Simulation summary

Cd3SSe2 [R3] by PBEsol -> volume per atom 27 Å³/atom
ordered Ta0.5Nb0.5C [R-3m, #166], (11-20) slab, 4.7 Å film by PBEsol -> average nearest-neighbour interatomic distance 2.161 Å, geometric slab thickness excluding atomic radii 3.157 Å, minimum interatomic distance 2.108 Å
CdZnSeTe [P3m1, #156] by HSE06@PBE -> theoretical E_gap 1.4 eV
ordered ZnTe0.5Se0.5 [Pmc2_1, #26] by Stillinger-Weber (force field) -> G_H 31.76 GPa, E_VRH 83.39 GPa, ω_max(Γ) of the simulation cell 317.3 cm^-1, ν_H 0.313, v_L (polycrystal) 4.620 km s⁻¹, polycrystalline shear wave velocity 2.410 km s⁻¹
AlInGa4As6 [C222, #21] by PBE -> formation energy per atom -0.3 eV/atom
InGaAlAs3 [Imm2] by PBEsol (remark: without LO-TO splitting) -> highest-frequency Γ mode without LO–TO splitting 358 cm^-1
NbSe2 [P63/mmc], sheet, 1 layer by PBE (remark: doubtful: it includes the strain energy of another functional's geometry) -> formation energy per atom -0.9 eV/atom
HgZn5S3Se3 [P3m1], Al substituting for Zn (site 1 of 5), 1 in 15 by LDA (remark: doubtful: it includes the strain energy of another functional's geometry) -> substitution energy 0.5 eV